Ga6AgSc [Cmmm] by r2SCAN -> width of the hyperbolic frequency range 0.00 eV, mean imaginary part of the interband dielectric function from 800 to 2500 nm 74
C5H8N2O4S [P21/c] by r²SCAN+rVV10 -> electron DOS effective mass 12 m_0, Nc at 300 K 1.1e+21 per cm³, energy offset of the second conduction band from the first 0.00 eV, hole effective mass mh* 8.6 m_0, density-of-states mass md* for holes 6.3 m_0, 300 K effective density of valence-band states NV 3.9e+20 per cm³
Bi4GaLa2 [P-4m2] by r²SCAN+rVV10 -> optical dielectric constant (real part, 633 nm) 3.3, ε2 at 633 nm 22
C12H24S4 [P21] by r²SCAN+rVV10 -> E_above_hull 67 meV atom⁻¹, cohesive energy per atom 4.15 eV per atom, crystallographic density Dx 1.33 g cm⁻³
IrFe2Sr3O9 [C2/m] by HSE06 -> theoretical smallest direct gap 1.08 eV
Ga4Pt3Sr [P4/mmm] by r2SCAN -> unscreened plasma energy of the conduction electrons 5.76 eV, unscreened plasma energy (minimum over polarisation directions) 4.39 eV, lowest plasmon energy ħω_pl 13.71 eV, −ε1/ε2 at 633 nm 1.1, solar absorptance αs (opaque) 29 %, visible light transmittance of a 10 nm film 36 %
VMnIr2 [Pmm2] by r2SCAN -> modulus of the Mn atomic spin moment with SO coupling 3.30 μB
Ni8Hf3Mg [R3m] by r2SCAN -> ε2 at 0.5 eV excluding the intraband (Drude) term 104, ε2 at 0.75 eV excluding the intraband (Drude) term 49, ε2 at 1 eV excluding the intraband (Drude) term 49, ε2 at 1.25 eV excluding the intraband (Drude) term 51, ε2 at 1.5 eV excluding the intraband (Drude) term 46, ε2 at 2 eV excluding the intraband (Drude) term 24
Bi2PbTeO8 [Cmmm] by r2SCAN -> mean Bader charge on lead atoms 2.10 e, mean Bader charge on bismuth atoms 2.07 e, mean Bader charge on tellurium atoms 3.38 e, mean Bader charge on oxygen atoms -1.20 e
Co2HgCsBr8 [R-3] by r²SCAN+U+rVV10 -> avg. Bader vol. (Cs) 37.6 Å3, avg. Bader vol. (Hg) 20.7 Å3, avg. Bader vol. (Co) 13.6 Å3, avg. Bader vol. (Br) 35.2 Å3
LaPdAl [Pbcm] by r2SCAN -> NN Pd–Al separation 2.68 Å, NN La–Pd separation 3.03 Å
Tl2Ba2CuO6 [I4/mmm] by r2SCAN -> NN Cu–O separation 1.93 Å, NN Tl–O separation 1.99 Å, NN Ba–O separation 2.71 Å
Fe3Tb4B6 [C2/m] by r2SCAN -> 5d-projected electron count per Tb site in the occupied bands 2.2, occupied Tb 5d band centre relative to EF -2.35 eV, 3d-projected electron count per Fe site in the occupied bands 6.7, occupied Fe 3d band centre relative to EF -2.33 eV, 2p-projected electron count per B site in the occupied bands 2.5, occupied B 2p band centre relative to EF -4.53 eV
LaPbNaCl6 [P-31c] by r²SCAN+rVV10 -> atomic volume 29.7 A^3/atom
Ti3PdN [I4/mcm] by r2SCAN -> 3d-projected electron count per Ti site in the occupied bands 2.7, occupied Ti 3d band centre relative to EF -2.19 eV, 4d-projected electron count per Pd site in the occupied bands 9.1, occupied Pd 4d band centre relative to EF -3.82 eV, 2p-projected electron count per N site in the occupied bands 4.2, occupied N 2p band centre relative to EF -5.52 eV
C14H18Cl2N2O2 [P-1] by r²SCAN+rVV10 -> EFG Vzz (O) 17.2 ×10²¹ V/m², quadrupole asymmetry parameter for oxygen 0.68, magnitude of CQ(O) 10.7 MHz, highest O NQR frequency 2.98 MHz, EFG Vzz (N) 2.63 ×10²¹ V/m², quadrupole asymmetry parameter for nitrogen 0.23